Simulation summary

r2SCAN and HSE06 run on VCsP₂S₇ (space group C2, no. 5) finished: effective e33 along the optimum direction = 0.34 C/m², longitudinal d_max = 10.3 pC/N, largest shear component of the piezoelectric strain tensor = 22.1 pC/N, magnitude of dh = 2.7 pC/N, highest longitudinal piezoelectric coefficient g = 102 mV m/N, highest electromechanical coupling constant K² (thickness mode) = 1.9 %
r2SCAN+U run on Mn3CrO6 (space group R-3), at 600 K finished: κL = 3.7 W/mK, lattice contribution to thermal conductivity in the isotopically pure limit = 3.7 W/mK, lattice thermal conductivity at a grain size of 100 nm = 2.9 W/mK, phonon thermal diffusivity Dph = 1.0 mm²/s, volumetric heat capacity at constant volume = 3.74 MJ/(m³ K), anharmonic phonon line width in % of frequency (heat-capacity-weighted average) = 4.0